{"formula": "LiCoFeF6", "sg": "P312, No. 149", "xc": "r²SCAN+U", "calculated minimum direct band gap [eV]": 2.26}
{"formula": "Ni2ScRuO6", "sg": "R3, No. 146", "case": "start: HSE06", "xc": "G0W0@HSE06", "G0W0 quasiparticle band gap with an HSE06 starting point [eV]": 2.34, "smallest same-spin direct gap from G0W0 on top of HSE06 [eV]": 2.43, "CBM exchange splitting (G0W0, HSE06 starting point) [eV]": 2.19, "valence band edge spin splitting (HSE06+G0W0) [eV]": 0.07}
{"formula": "NaYb3TaO6", "sg": "R-3c, No. 167", "case": "no spin", "xc": "r²SCANh", "calculated bandgap energy [eV]": 1.3}
{"formula": "K2LaBiSe4", "sg": "P2/m, No. 10", "xc": "HSE06+D3", "net magnetic moment μ [Bohr magnetons per atom]": 0.0}
{"formula": "SiB2O5", "sg": "C2, No. 5", "xc": "DFT-PBE", "calculated bandgap energy [eV]": 6.0}
{"formula": "Cr2VO5", "sg": "C2/c", "xc": "r²SCAN+U", "highest magnetic moment on any atom [μ_B]": 2.34, "net magnetization [T]": 0.00, "energy advantage of parallel spin alignment over the best alternative arrangement [meV per magnetic atom]": -8}
{"formula": "WCl3", "sg": "Pm-3m, No. 221", "xc": "r²SCAN+U+rVV10", "mean atomic volume [Å^3/atom]": 29}
{"formula": "Cs3TaO4", "sg": "I-42m, No. 121", "xc": "DFT-r2SCAN", "mean atomic volume [Å^3/atom]": 26}
{"formula": "ScAlSi2", "sg": "P-3m1, No. 164", "xc": "DFT-r2SCAN", "net magnetic moment μ [Bohr magnetons per atom]": 0.0}
{"formula": "orthorhombic ZnSiN2", "xc": "DFT-HSE06", "mean atomic volume [Å^3/atom]": 10}
{"formula": "AgInTe2", "sg": "Ibam, No. 72", "xc": "r²SCAN+rVV10", "net magnetic moment μ [Bohr magnetons per atom]": 0.0}
{"formula": "LuBiF6", "sg": "P-6, No. 174", "xc": "DFT-r2SCAN", "density [g/cm3]": 7.46, "crystal binding energy relative to isolated atoms [eV per atom]": 4.96}
{"formula": "ferroelectric LiTaO3", "sg": "R3c, No. 161", "xc": "DFT-r2SCAN", "calculated bandgap energy [eV]": 4.3, "measured": "band gap 4.7 eV"}
{"formula": "ilmenite LiNbO3", "xc": "r²SCAN+rVV10", "net magnetic moment μ [Bohr magnetons per atom]": 0.0}
{"formula": "Rb2O", "sg": "P-62m, No. 189", "xc": "an optimally tuned hybrid with spin-orbit coupling", "calculated bandgap energy [eV]": 3.8}
{"formula": "Lu2OSe2", "sg": "Pnma, No. 62", "xc": "r²SCAN+rVV10", "calculated bandgap energy [eV]": 2.1}
{"formula": "TlCu3S2", "sg": "P63/mmc, No. 194", "xc": "DFT-HSE06", "net magnetic moment μ [Bohr magnetons per atom]": 0.0}
{"formula": "CuRhTeSe3", "sg": "Pc, No. 7", "xc": "DFT-r2SCAN", "calculated bandgap energy [eV]": 0.0}
{"formula": "BaHfF6", "sg": "Fm-3m, No. 225", "xc": "DFT-r2SCAN", "formation energy [eV per atom]": -4.1}
{"formula": "CaVHO2", "sg": "C2/c, No. 15", "xc": "DFT-r2SCAN", "net magnetic moment μ [Bohr magnetons per atom]": 0.0}
{"formula": "Li3Co5O10", "sg": "C2/m, No. 12", "xc": "r²SCAN+U", "density [g/cm3]": 4.90, "formation energy with respect to competing phases [meV atom⁻¹]": 38}
{"formula": "ZrSnF6", "sg": "Fm-3m, No. 225", "xc": "DFT-HSE06", "calculated minimum direct band gap [eV]": 5.50}
{"formula": "Re3P", "sg": "Cmcm", "xc": "DFT-PBE", "mean atomic volume [Å^3/atom]": 14}
{"formula": "Zn3Al2CrO8", "sg": "C2/m", "xc": "r²SCANh", "electronic band gap (r2SCANh hybrid meta-GGA) [eV]": 1.29, "Eg,dir − Eg (r2SCANh) [eV]": 0.11}
{"formula": "Ti4NiAl8", "sg": "Cmmm", "xc": "DFT-r2SCAN", "net magnetic moment μ [Bohr magnetons per atom]": 0.0}
{"formula": "MoF3", "sg": "R-3c, No. 167", "xc": "DFT-r2SCAN", "highest magnetic moment on any atom [μ_B]": 1.68, "net magnetization [T]": 0.00, "energy advantage of parallel spin alignment over the best alternative arrangement [meV per magnetic atom]": -40, "measured": "ordered moment 3 μB (distorted ReO3 type, for Mo)"}
{"formula": "La2Mg2S5", "sg": "Cmc21", "xc": "DFT-PBE", "density [g/cm3]": 4.08, "formation energy with respect to competing phases [meV atom⁻¹]": 33, "crystal binding energy relative to isolated atoms [eV per atom]": 4.81}
{"formula": "Tl2PbHfS4", "sg": "C2/c, No. 15", "xc": "r²SCAN+rVV10", "shear elastic modulus [GPa]": 26, "elastic modulus [GPa]": 65}
{"formula": "PaBeGe", "sg": "P4/nmm, No. 129", "xc": "DFT-r2SCAN", "formation energy [eV per atom]": -0.2}
{"formula": "Ba2SrAu", "sg": "P63/mmc, No. 194", "xc": "DFT-r2SCAN", "density [g/cm3]": 4.41, "crystal binding energy relative to isolated atoms [eV per atom]": 2.71}
{"formula": "MnZrBr6", "sg": "R-3, No. 148", "xc": "r²SCAN+U+rVV10", "formation energy [eV per atom]": -1.4}
{"formula": "NiWN2", "sg": "P63/mmc, No. 194", "xc": "DFT-r2SCAN", "highest magnetic moment on any atom [μ_B]": 1.51, "energy advantage of parallel spin alignment over the best alternative arrangement [meV per magnetic atom]": -32}